First-principles data

Mn₄Fe₃Ni (P4̄m2) / SevenNet-l3i5 (machine-learned potential) / elastic constant C44 163.4 GPa / Poisson's ratio (Hill average) 0.337 / longitudinal speed of sound in a polycrystal 6.718 km/s / transverse speed of sound in a polycrystal 3.329 km/s / elastic Debye temperature 504.9 K